DFT results

We ran transition-state theory on ωB97M-V//r²SCAN+rVV10 on the reaction HfCl4 → HfCl3* + Cl* at a full inhibitor layer of dichlorodimethylsilane (bound by SiMe2Cl2 + H* → SiC2H6Cl* + HCl; 3.3 per nm²) on OH-terminated amorphous HfO$_2$ (6.7 OH nm⁻²) (supercell area 1.19 nm², p$_{gas}$ = 10 Pa) (remark: not checked against measurements; an unconfirmed saddle; one patch of a glass that a learned potential made; the product can fall back, so it assumes a further step that takes 1 s; with estimated vibrations) and found that its log10 of the site-normalised net rate (s⁻¹) at 150 °C, parallel reactions not considered is -18.0, its log10 of the site-normalised net rate (s⁻¹) at 250 °C, parallel reactions not considered is -17.1 and its log10 of the site-normalised net rate (s⁻¹) at 350 °C, parallel reactions not considered is -16.5.